DFT results

compound  case  functional  remark  result
low-density a-InGaZnO4 model with ρ = 5.53 g·cm⁻³  Ga atom (with a share of the trapped electrons; neighbours O at 1.87, 1.90 and 1.93 Å; nearest metal In at 2.72 Å; 1.76 Å from the defect) at an O vacancy (charge 0; the missing O was bonded to 2 In and 2 Ga; nearest metals Ga at 1.8 Å, In at 1.9 Å, Ga at 2.4 Å, In at 2.6 Å and Ga at 3.4 Å)  LAK on r2SCAN geometries  such values missed their lab check; a learned potential made the glass  C_Q (e²qQ/h) of ⁷¹Ga -13.8 MHz; η (EFG) 0.65
the aqueous cleavage of the Si-Ge bond of Si(OH)3-GeH3 (a cluster model of SiGe) by water (helped by NH3)  3 further explicit waters, etchant at 1 mol/L, associative path  ωB97M-V/C-PCM//B3LYP-D4  this method missed its lab check; the change with temperature is unreliable; ωB97M-V's barriers for Ge and SiGe are far above those from measured etch rates  base-10 logarithm of the per-bond Eyring rate in s⁻¹ at 80 °C and an etchant concentration of 1 mol L⁻¹ 2.5
W(C6H6)2 adsorbed on Si-terminated tetragonal WSi2(112)  -  rev-vdW-DF2  this method missed its lab check on binding energies  Gibbs adsorption energy within the harmonic approximation at 200 °C and 10 Pa 0.15 eV
regular O atom near the interface of amorphous SiO2 on rutile SnO2(101)  0.8 Å into the amorphous SiO2 from interface 1, total charge +1, reaction: O-H → H on another O, sought towards the channel's middle  DFT-r2SCAN  one path at one site in one model; not checked against measurements  total-energy change from initial to final state 0.73 eV